Computed values

wurtzite GaN (P63mc), Mn on Ga's site next to S on N's site, charge +1, spin 2, about Cs symmetry, nucleus: S with 3 Ga at 2.24 to 2.26 Å and 1 Mn at 2.34 Å, part of the defect, 2.34 Å from the atom with the most spin / DFT-HSE06 (remark: the isotropic part lacks core polarization) / isotropic ³³S hyperfine constant 12.0 MHz / anisotropic ³³S hyperfine parameter b (A∥ = a + 2b) 1.16 MHz
C (Fd-3m), Al on C's site next to S on C's site, charge 0, spin 1/2, about Cs symmetry, nucleus: S with 3 C at 1.71 to 1.72 Å and 1 Al at 2.01 Å, part of the defect and with the most spin / r2SCAN on HSE06 geometries (remark: the isotropic part lacks core polarization) / isotropic ³³S hyperfine constant 249 MHz / anisotropic ³³S hyperfine parameter b (A∥ = a + 2b) 18.7 MHz